Computed values

According to GGA-PBEsol, the band of the Si-O stretch of O bonded to Hf and Si (mixed with the Hf-O stretch of O bonded to Hf and Si; one mode per cell) at the reacting site before the step Hf-O-H* + Zr(NMe2)4 → Hf-O-Zr(NMe2)3* + HNMe2 (earlier: HfCl4 binds at O-H and loses Cl as HCl, then H2O replaces the grafted group's Cl with OH, releasing HCl (three times)) on SiO2(101) (α-cristobalite, 4.9 single silanols/nm²) (cell area 1.6 nm²) (remark: not checked against measurements; rough, from few k-points) has an IR band intensity per simulation cell (sum over both field directions parallel to the surface) of 34 km/mol.
According to GGA-PBEsol, the band of the Si-Si stretch of SiH2 bonded to C and Si (mixed with the motion of the slab's own bonds; one mode per cell) at the reacting site after the step SiH3CH3(g) → SiH2CH3* + H* (at the two atoms of one dimer (bare Si and bare Si)) on bare Si(001)-2×1 (cell area 2.4 nm²) (remark: not checked against measurements; the product may have lower forms) has an out-of-plane IR intensity per cell of 0.6 km/mol.
At the rev-vdW-DF2 level, the band of the rock of CH3 bonded to C (mixed with the twist of CH2 bonded to C and Zn; the 5th highest in wavenumber of 5 such; one mode per cell) at the reacting site after the step ZnEt2 → ZnEt* + Et* on Mo(110) (clean) (cell area 1.1 nm²) (remark: not checked against measurements; the product may have lower forms) shows an out-of-plane IR intensity per cell of 0.1 km/mol.
According to r²SCAN+rVV10, the band of the bend of OH bonded to Ga and In (the higher in wavenumber of 2 such; one mode per cell) at the reacting site after the step O-H* + O-MoO2Cl* → (O)2MoO2* + HCl (earlier: MoO2Cl2 binds at O-H and loses Cl as HCl) on amorphous InGaZnO4 with 6.9 OH per nm² (1.2 nm² cell) (remark: not checked against measurements; one small patch, and a learned potential made the glass; the product may have lower forms) has an out-of-plane IR intensity per cell of 5.8 km/mol.
At the r²SCAN+rVV10 level, the band of the Hf-O stretch of O bonded to Hf and Si (one mode per cell) at the reacting site after the step O-H* + SiMe3Cl → O-SiMe3* + HCl on HfO2(-111) (monoclinic, hydroxylated, terminal OH 2.3/nm², bridging OH 2.3/nm²) (cell area 1.3 nm²) (remark: not checked against measurements; the product may have lower forms; less sure, as it couples to atoms that were held) shows an out-of-plane IR intensity per cell of 8.6 km/mol.
According to GGA-PBEsol, the band of the skeletal bend at C bonded to Mo and O (mixed with the skeletal bend at Mo bonded to five C and N; one mode per cell) at the reacting site after the step Mo(CO)6 → Mo(CO)5* + CO on β-Si3N4(0001) with surface densities of 6.0 nm⁻² for NH2 and 6.0 nm⁻² for NH (cell area 1.5 nm²) (remark: not checked against measurements; the product may have lower forms) has an out-of-plane IR intensity per cell of 0.1 km/mol.
At the GGA-PBEsol level, the band of the skeletal bend at CH bonded to two C and Ru (mixed with the skeletal bend at CH bonded to two C and two Ru; antisymmetric Ru-C stretch of CH bonded to two C and Ru; the 4th highest in wavenumber of 4 such; one mode per cell) at the reacting site after the step RuCp2 → C10H9Ru* + H* (RuCp2 dissociates at a C-H bond of a ring) on Ru(0001) (clean) (cell area 1.0 nm²) (remark: not checked against measurements; the product may have lower forms) shows an out-of-plane IR intensity per cell of 0.0 km/mol.